DFT results

Task: estimate the GGA-PBEsol result for Hf3CO2 (Immm) (+2% biaxial strain in the (001) plane).
Answer: electronic DOS in a window of about ±0.2 eV centered on the Fermi energy 0.343 states/eV per atom, strain-induced change in total energy 8.651 meV per atom and average in-plane normal stress (+ tensile, − compressive) 5.591 GPa

Q: What does GGA-PBEsol give for CoZn2 intermetallic (P-3m1)?
A: The electronic DOS in a window of about ±0.2 eV centered on the Fermi energy is 0.901 states/eV per atom, the average vF is 2.897 10⁵ m/s, the DOS spin polarization near EF is -55.75 % and the maximum local spin moment is 1.259 μB.

Q: What does r²SCAN+SOC give for CaIrSn (P4/nmm) (-1.5% biaxial strain in the (001) plane)?
A: The electronic DOS in a window of about ±0.2 eV centered on the Fermi energy is 0.513 states/eV per atom, the strain-induced change in total energy is 5.718 meV per atom and the average in-plane normal stress (+ tensile, − compressive) is -2.607 GPa.

Q: What does r²SCAN give for Sr2Cu intermetallic (Fm-3m) (on the lattice of Sr2Rh) (remark: doubtful: the average over energy may be far from the value at the Fermi level itself, and can even change the other way)?
A: The electronic DOS in a window of about ±0.2 eV centered on the Fermi energy is 1.036 states/eV per atom.

Task: estimate the LDA result for 2H-NbS2 (+3% uniaxial strain along [11-20]).
Answer: electronic DOS in a window of about ±0.2 eV centered on the Fermi energy 0.936 states/eV per atom, strain-induced change in total energy 8.341 meV per atom and uniaxial stress σ (positive in tension) 4.868 GPa

Q: What does HISS give for the strontium molybdenum tungsten oxide Sr2MoWO6 (P-1)?
A: The electronic DOS in a window of about ±0.2 eV centered on the Fermi energy is 0.149 states/eV per atom.

Task: estimate the LDA result for the cobalt telluride CoTe (P63/mmc).
Answer: electronic DOS in a window of about ±0.2 eV centered on the Fermi energy 0.721 states/eV per atom and average vF 3.830 10⁵ m/s

Q: What does r²SCAN give for Cd3Pt4Ag intermetallic (I4/mmm)?
A: The electronic DOS in a window of about ±0.2 eV centered on the Fermi energy is 0.286 states/eV per atom.